Computed values

Crystal & System & Functional & Remark & Initial-state O 1s binding-energy shift (relative to its element's mean in the defect-free film) [eV] & Initial-state O 1s binding-energy shift (relative to the same atom without the defect) [eV] \\
\hline
InGaZnO4 (amorphous, quench rate = 3 K/ps) & O atom (bonded to 1 In and 2 Ga; 2.83 Å from the defect) at interstitial H (charge -1; as H on metal; nearest metals Zn at 1.5 Å, Ga at 2.5 Å, Ga at 2.7 Å, In at 2.9 Å and Ga at 3.0 Å) & DFT (r2SCAN) & not checked against measurements; a learned potential made the glass; usually not the lowest form at this charge; includes a lasting rearrangement of the glass; without the cell's charged background, about 0.2 eV higher per unit of positive charge; with the core hole its sign may differ & 0.24 & 0.11 \\